Q: What does HSE06 give for Ge on Si's site near the interface of pseudomorphic Si0.75Ge0.25 on Si(001) (2.0 Å into the Si from interface 1, at a site bonded to 4 Si, Fermi level at the VBM of Si0.75Ge0.25, against Ge and Si) (remark: one site in one model; not checked against measurements)?
A: The E_f (q = 0) is 0.04 eV.